Calculated properties

Si: the Si(001) surface with 1 B, 1 Ge and 1 Si added, structure fe5ebf / DFT (r2SCAN) / energy relative to the initial configuration: -2.12 eV